A pair made of a missing O atom and Hf on the Si site (V_O–Hf_Si) in α-quartz silica [P3_221] (net spin 0 μB at charge +2 and 1 μB at charge +1, in a metastable form at charge +1) was studied in HISS (remark: it has rearranged away from the named sites; one charge is never the lowest (negative U); an unsure charge correction), where its generalized coordinate change ΔQ, charge states +2/+1 equals 24.11 amu^½ Å and its largest single-atom relaxation between charge states +2 and +1 equals 1.71 angstrom.